First-principles data

- gas-phase dissociative electron attachment e⁻ + ZnMe(OSiH3) → ZnMe + SiH3O⁻: r²SCAN-D4//ωB97X-D3(BJ) (remark: not checked against measurements) reaction threshold energy from thermochemistry at 0 K 1.41 eV
- the gas-phase dissociative ionization e⁻ + SiClI2 → SiClI⁺ + I + 2 e⁻: r²SCAN-D4//ωB97X-D3(BJ) (remark: not checked against measurements) reaction threshold energy from thermochemistry at 0 K 10.61 eV
- gas-phase ion-pair formation e⁻ + RhMe(CO) → Rh(CO)⁺ + CH3⁻ + e⁻: B2GP-PLYP-D3(BJ)//ωB97X-D3(BJ) (remark: not checked against measurements) reaction threshold energy from thermochemistry at 0 K 10.37 eV
- gas-phase dissociative ionization e⁻ + GeH3(SiMe3) → GeH3 + SiMe3⁺ + 2 e⁻: ωB97M-V//ωB97X-D3(BJ) (remark: not checked against measurements) reaction threshold energy from thermochemistry at 0 K 9.32 eV